First-principles data

[HSE06 ΔSCF on r2SCAN geometries] amorphous gallium zinc oxide with an atomic Ga:Zn ratio of 2:1, O atom (neighbours Ga at 1.84 Å (which has 4 O), Ga at 1.86 Å (4 O), Zn at 1.96 Å (4 O)), defect-free, quenched sample 5 (remark: not checked against measurements; a learned potential made the glass): O 1s core-level binding energy shift relative to the O average in the defect-free film = 0.17 eV
[r2SCAN + Landauer transport] O-doped Σ5 (001) twist grain boundary of fcc Rh, interstitial, 2.77 solute atoms per nm² (remark: this method missed its lab check on pure metals' clean boundaries; may not be converged): added area-specific resistance vs. the undoped boundary = 0.006 fΩ m², RA = 0.404 fΩ m², mean electron reflectivity = 49.0 %, Landauer conductance per unit area = 1.214 ×10¹⁵ S/m²
[r2SCAN with semicore states] amorphous In-Ga-Zn oxide (In:Ga:Zn = 1:2:1), Zn atom (bonded to 4 O at 1.96 to 2.17 Å), defect-free, quenched sample 5 (remark: such values missed their lab check; a learned potential made the glass): ⁶⁷Zn NQCC (C_Q) = -21.9 MHz
[r2SCAN+rVV10] polar orthorhombic (Pca21) Hf0.5Zr0.5O2 with Al on 3.12% of the cation sites, Gd on 3.12% of the cation sites and compensating vacancies on 1.56% of the O sites, stress-free, one quasi-random Hf15Zr15AlGdO63 cell, uniform polarization reversal through the tetragonal structure: average anion displacement relative to the cations = 0.518 Å, effective anion charge averaged over the switching path = -1.95 e